Computed values

compound	symmetry	method	remark	Debye velocity vD [km/s]	highest acoustic velocity v_max over all propagation directions [km/s]	minimum sound velocity over all directions [km/s]	longitudinal acoustic impedance of the polycrystalline aggregate [MRayl]	amorphous limit of the lattice thermal conductivity at 300 K from the Cahill model [W/mK]
Ti3GeO8	C222	DFT-r2SCAN	-	4.46	9.25	3.64	35.3	1.35
FeAsTe	P21/c	DFT-r2SCAN	-	3.86	6.14	3.08	44.8	0.91
CuGeAsSe	Pmn2₁	DFT-r2SCAN	-	2.78	4.96	1.97	25.4	0.64
GaP	-	DFT-r2SCAN	-	4.12	6.70	3.15	26.1	0.90
KPN2	I-42d	r²SCAN+rVV10	-	4.62	9.58	3.36	27.7	1.32
Sc5SbS4	Immm	DFT-r2SCAN	metallic, and in good metals electrons carry most of the heat	3.93	7.39	2.89	26.1	0.92
Na₁₂Co₄NbO₄(CO₃)₄(PO₄)₃	P1	r²SCAN+U	-	2.96	6.64	1.41	17.7	1.01
Sc5S7	C2/m	r²SCAN+rVV10	metallic, and in good metals electrons carry most of the heat	4.31	7.59	2.97	22.8	0.98
La₉Ni₅O₁₉	Fmm2	r²SCAN+U	-	3.38	6.06	2.70	37.2	0.98